| crystal | symmetry | method | alloy formation enthalpy from the Pmn21 parent compounds Cd4OS3 and Cd4OSe3 [meV/atom] |
|---|---|---|---|
| Cd4OSe2S | Pc | HSE06 | -0.251 |